Calculated properties

compound; system; theory; remark; result
gaseous Ge(iBu)4; -; PBE0-D3(BJ); -; "Ge-C distance (centre to ligand) 1.970 Å; intrinsic atomic orbital charge on the central Ge 0.91 e; Bader charge on the central Ge 1.54 e"
pristine iridium (111) substrate; "C atom (in C14H17Ru; bonded to H, 2 C and Ru; one of 4 alike) of reacted Ru(EtCp)2 (split into C14H17Ru (on Ir) and H (on Ir)), adsorbed at an areal density of 0.98/nm²"; PBEsol ΔSCF on r2SCAN+rVV10 geometries; "not checked against measurements; other products may be lower; a charge-transfer final state, so the main line may lie higher"; core-level C 1s binding-energy shift (relative to C bonded to H, 2 C and Ru in gaseous Ru(EtCp)2, 1.43, 1.43 and 2.18 Å from its heavy neighbours, after adding the adsorbate-free surface's work function) 0.26 eV
bare rutile SnO2(110); ordered monolayer of the thiol C4H10S (R-SH → RS* + H*, R = butyl, H* on a surface anion), packing density 3.11 molecules/nm², 2 per supercell; BEEF-vdW on rev-vdW-DF2 geometries; "not checked against measurements; sensitive to the slab's thickness"; reaction energy per molecule (from the uncoated surface and the gas, negative if favourable) -1.67 eV
wurtzite-structure Al0.75Sc0.25N with 8.33% of its cation sites occupied by Y; (0001) film, biaxial strain ε = +2%, one Al32Sc12Y4N48 quasirandom cell, no domain walls; r2SCAN+rVV10; this method missed its lab check; piezoelectric constant d33,f of a clamped film (along its normal) 15.49 pm/V
a free-standing (100) film of 6 cation layers cut from antipolar orthorhombic (Pbca) HfO2; indexed on a 10.0 × 5.2 × 5.0 Å cell, with 2 × (O added as a peroxide) on each face per 26 Å² cell; r2SCAN+rVV10; not checked against measurements; "spacing between cation layers 1 and 2 (counted from the face with the higher vacuum level) 2.341 Å; spacing between cation layers 2 and 3 (counted from the face with the higher vacuum level) 2.688 Å; spacing between cation layers 3 and 4 (counted from the face with the higher vacuum level) 2.310 Å; spacing between cation layers 4 and 5 (counted from the face with the higher vacuum level) 2.680 Å; spacing between cation layers 5 and 6 (counted from the face with the higher vacuum level) 2.420 Å"
the aqueous cleavage of the Si-O bond of SiH2(OH)-OSiH3 (a cluster model of hydrogen silsesquioxane) by HF2⁻; 3 further explicit waters, etchant at 1 mol/L, associative path; LC-ωPBE-D3(BJ)/SMD//B3LYP-D4; this method missed its lab check; "Gibbs energy barrier at 25 °C (largest rise from the reactants or any minimum reached first) 47.0 kJ/mol; log10 of the Eyring rate per bond in s⁻¹ (25 °C, 1 mol/L of etchant) 4.6"
H2O adsorbed on hydroxylated β-Ga2O3(010), with 5.8 terminal OH and 5.8 bridging OH per nm²; coverage 0.73 per nm², intact; RPBE-D3//r2SCAN+rVV10; not checked against measurements; adsorption energy (negative if bound) -0.68 eV
aqueous Ge(OH)3-OGe(OH)3 + Cl⁻ reaction (Ge–O cleavage, GeO2 cluster model); 3 added explicit waters, c(etchant) = 1 mol/L, along the associative path; PBE0-D3(BJ)/SMD//B3LYP-D4; this method missed its lab check; "Gibbs energy of the reactant complex relative to the separated reactants (25 °C) -9.4 kJ/mol; Gibbs energy of the first transition state relative to the separated reactants (Ge-Cl forms, 25 °C) 23.5 kJ/mol; Gibbs energy of the intermediate relative to the separated reactants (adduct, 25 °C) 15.6 kJ/mol; Gibbs energy of the second transition state relative to the separated reactants (Ge-O breaks, 25 °C) 64.9 kJ/mol; Gibbs energy of the product complex relative to the separated reactants (25 °C) 17.9 kJ/mol"